Simulation summary

- RbCeSe2 (11-20) surface (R-3m, #166), 4.3 Å film: GGA-PBEsol (remark: doubtful: the gap is so narrow that the bands may be crossed or inverted) calculated band gap 0.06 eV
- Sc2Ag2SnS6 (010) surface (C2/m, #12), 11.2 Å film: GGA-PBEsol calculated lowest direct bandgap 1.012 eV
- wolframite-type MgMoO4 (010) surface, 5.7 Å film: GGA-PBEsol specific surface energy 0.50 J m-2
- ZrIrNi (P21/m): r²SCAN density of states N(E) averaged over approximately EF ± 0.4 eV 0.726 states/eV per atom
- AgIn3P2Te2 (P-4m2): GGA-PBEsol incompressibility 54 GPa
- Nb2MoNi (P4/mmm), Ta substituting for Nb, 1 in 16: SevenNet-l3i5 (machine-learned potential) (remark: doubtful: the result may have an error that comes from the set-up or the analysis) substitution energy E_sub -0.34 eV
- HfPtAl (P-62m), (10-10) surface, 12.3 Å film: HSE density of states N(E) averaged over approximately EF ± 0.2 eV 0.386 states/eV per atom
- HfMnAu4 (P4/mmm), Sc substituting for Hf, 1 in 4: PET-OMat-S (machine-learned potential) substitution energy E_sub -0.68 eV